Calculated properties

crystal; theory; ΔrH(298 K) [eV]
net deposition reaction 5Mo(CO)6(g) + 6SiH3Cl(g) = Mo5Si3(s) + 3SiCl2(g) + 30CO(g) + 9H2(g); CCSD(T) with measured sublimation enthalpies and rev-vdW-DF2's formation energy of the solid; 13.36
MoBr4(g) + 6 SiH2I2(g) → MoSi2(s) + SiBr4(g) + 3 SiI4(g) + 6 H2(g); CCSD(T) with measured sublimation enthalpies and rev-vdW-DF2's formation energy of the solid; -5.02